formula, symmetry, functional, plasma energy ħω_p [eV], root-mean-square Fermi velocity [×10⁵ m/s], ρλ [×10⁻¹⁶ Ω m²], "ωp,min [eV]", highest plasma frequency ωp in any direction [eV], product of bulk resistivity and mean free path (ρ0λ) along the optimal axis [×10⁻¹⁶ Ω m²]
Pt2BaGe, No. 62, DFT (r2SCAN), 2.58, 3.68, 30.0, 1.82, 3.40, 17.8
SnInLa4O, No. 63, DFT (r2SCAN), 1.94, 2.30, 33.6, 1.82, 2.12, 27.6